Task: estimate the HSE06 at r²SCAN's lattice result for a P-for-O substitution in sapphire (Al2O3) (q = 0, point group C2).
Answer: mean distance from P to 2 Al neighbours (for the defect's P) 2.108 Å